Calculated properties

the reaction Mo(PhMe)2(g) + 20/3 (CH3)2NNH2(g) → Mo(s) + 20/3 CH3NCH2(g) + 20/3 HCN(g) + 22/3 CH4(g) was studied in CCSD(T) with measured sublimation enthalpies, where its reaction enthalpy at 298 K equals 0.53 eV.
Within RPBE//rev-vdW-DF2, the reaction 2 Ni(tmeda)Cl2(g) + 13/3 Al(CH3)3(g) → Ni2Al3(s) + 4/3 AlCl3(g) + 2 tmeda(g) + 13/4 C2H4(g) + 13/2 CH4(g) (tmeda: tetramethylethylenediamine) (remark: this method missed its lab check, putting depositions too far uphill) is found to have an electronic reaction energy of -7.43 eV, a reaction free energy with each gas at 1 bar (200 °C) of -10.89 eV, a reaction free energy with each gas at 1 bar (300 °C) of -11.57 eV and a reaction free energy with each gas at 1 bar (400 °C) of -12.22 eV.
The point defect Li$_{Be}$ in α-BeO (total magnetic moment 1 μB for q = 0 and 0 μB for q = -1) was studied in r²SCAN (remark: from an extrapolated curve; such values missed their lab check), where its relaxation energy (charge 0, from the geometry of charge -1) equals 0.52 eV and its Huang Rhys factor (charge 0, from the geometry of charge -1) equals 5.4.
The (Si$_{Hf}$–Si$_{Hf}$) defect complex in monoclinic HfO$_2$ (#14) (total magnetic moment 1 μB for q = -1 and 0 μB for q = -2) was studied in HISS (remark: one charge is never the lowest (negative U); such values missed their lab check), where its relaxation energy (charge -1, from the geometry of charge -2) equals 1.42 eV, its Huang Rhys factor (charge -1, from the geometry of charge -2) equals 29, its effective phonon energy (charge -1, along the -1/-2 configuration coordinate) equals 45 meV, its relaxation energy (charge -2, from the geometry of charge -1) equals 1.28 eV, its Huang Rhys factor (charge -2, from the geometry of charge -1) equals 27 and its effective phonon energy (charge -2, along the -1/-2 configuration coordinate) equals 41 meV.
a (V_O + 2H) defect near the interface of Al$_2$O$_3$ with the GaN(0001) substrate (GaN(0001)/a-Al$_2$O$_3$, Ga face, interface 1, distance 2.7 Å into a-Al$_2$O$_3$) was studied in TASK (remark: one site in one model; one charge is only metastable; the passivant doesn't stay bonded at the defect; the defect moves or rebonds away from this site; the same calculation in HSE06 missed its lab check), where its transition level above valence band of GaN (+3/+2) equals -0.59 eV.
Within r²SCAN-D4/SMD//B3LYP-D4 with no outer waters, the aqueous conversion of [Te(C6H4O2)(OH)2] (seesaw, singlet, ligand bound by 2 phenolic O) to [Te(C6H4O2)(OH)2(H2O)] (square pyramidal, singlet, ligand bound by 2 phenolic O) (balanced by liquid water; ligand, in any protonation state: catecholate) (remark: not checked against measurements) is found to have a standard Gibbs energy change at 25 °C of 6.2 kJ/mol.
Within RPBE, an ordered substitutional alloy with Sc occupying 1/6 of the Ga sites in GaN (#186) (wurtzite-type, uncharged Ga$_5$ScN$_6$ cell in space group P31m, under pure shear stress along [$\bar{1}$2$\bar{1}$0] on (10$\bar{1}$0), remaining stresses relaxed) is found to have a true shear stress (at 1.4% shear strain) of 1.12 GPa, a true shear stress (at 3.5% shear strain) of 2.79 GPa, a true shear stress (at 7% shear strain) of 5.45 GPa, a true shear stress (at 10.5% shear strain) of 7.87 GPa, a true shear stress (at 14% shear strain) of 9.96 GPa and a true shear stress (at 17.5% shear strain) of 11.7 GPa.
An In atom (bonded to 5 O; 3.58 Å from the defect) at interstitial H (charge +1; as a hydroxyl; nearest metals Ga at 2.5 Å, In at 2.7 Å, In at 2.7 Å, Ga at 2.8 Å and In at 3.1 Å) in amorphous In-Ga oxide (In:Ga = 1:1) was studied in HSE06 on r²SCAN geometries (remark: such values missed their lab check, which had only other elements; a learned potential made the glass), where its quadrupole coupling C_Q of ¹¹⁵In equals 327 MHz.
Within GGA-PBEsol, an ordered alloy with Ti on 1 of 16 Ge sites in Ge (Fd-3m) (neutral Ge15Ti cell of symmetry F-43m, in shear on (111) along [11-2], other stresses relaxed) (remark: the structure may change to another form before the highest stress) is found to have a true shear stress (at 13.1% shear strain) of 2.58 GPa, a true shear stress (at 14% shear strain) of 2.61 GPa, a true shear stress (at 17.5% shear strain) of 2.92 GPa, a true shear stress (at 21% shear strain) of 3.17 GPa, a true shear stress (at 24.5% shear strain) of 3.31 GPa and a true shear stress (at 28% shear strain) of 3.36 GPa.
Within LAK on r²SCAN geometries, an O atom (bonded to 1 In, 1 Ga and 2 Zn; 2.87 Å from the defect) at an O vacancy holding two H (charge 0; as two H on metals; the missing O was bonded to 3 In and 1 Zn; nearest metals In at 2.0 Å, Zn at 2.3 Å, In at 2.5 Å, In at 2.5 Å and Zn at 2.6 Å) in amorphous In-Ga-Zn-O (In:Ga:Zn = 2:1:3) (remark: such values missed their lab check; a learned potential made the glass) is found to have a quadrupole coupling C_Q of ¹⁷O of -1.81 MHz.
Within RPBE on rescaled PBEsol geometries, a (833) slab of cubic W (#229) (vicinal to (211), no surface reconstruction) (remark: not checked against measurements) is found to have a work function of 4.01 eV. Measurements on W (Im-3m) find a work function of 4.55 eV (thermionic).
antipolar orthorhombic (Pbca) ZrO2 with Ga on 6.25% of the cation sites and compensating vacancies on 1.56% of the O sites (clamped to the polar phase's (111) plane at 0% biaxial strain, in its own lowest orientation, one quasi-random Zr30Ga2O63 cell) was studied in r²SCAN+rVV10, where its effective coordination number of Ga equals 5.0, its mean bond length of Ga equals 1.982 Å, its effective coordination number of Zr equals 6.7, its mean bond length of Zr equals 2.145 Å, its effective coordination number of O equals 3.4 and its mean bond length of O equals 2.133 Å.